Computed values

Ga4Al2O9 (space group C2/m), carriers: electrons
functional: HSE
minimum vertical separation between the two lowest conduction bands near the CBM (HSE06, up to 5 eV): 0.82 eV

PoO(TeO3) (space group Pca21), carriers: electrons
functional: HSE
minimum vertical separation between the two lowest conduction bands near the CBM (HSE06, up to 5 eV): 0.47 eV

SrNb6O16 (space group Amm2)
functional: HSE
minimum vertical separation between the two lowest conduction bands near the CBM (HSE06, up to 5 eV): 0.08 eV

Ga5IrSi3O15 (space group P21/m), carriers: electrons
functional: HSE
minimum vertical separation between the two lowest conduction bands near the CBM (HSE06, up to 5 eV): 0.86 eV

BeSi4O9 (space group Ccc2)
functional: HSE
minimum vertical separation between the two lowest conduction bands near the CBM (HSE06, up to 5 eV): 1.04 eV

barium metasilicate (BaSiO3) (space group P212121)
functional: HSE
minimum vertical separation between the two lowest conduction bands near the CBM (HSE06, up to 5 eV): 1.10 eV

strontium orthogermanate (Sr2GeO4) (space group I4/mmm), carriers: electrons
functional: HSE
minimum vertical separation between the two lowest conduction bands near the CBM (HSE06, up to 5 eV): 2.19 eV

Mg4Zn3O7 (space group Cmmm), carriers: electrons
functional: HSE
minimum vertical separation between the two lowest conduction bands near the CBM (HSE06, up to 5 eV): 1.23 eV

LuAlTe3 (space group Cmc21), carriers: electrons
functional: HSE
minimum vertical separation between the two lowest conduction bands near the CBM (HSE06, up to 5 eV): 0.29 eV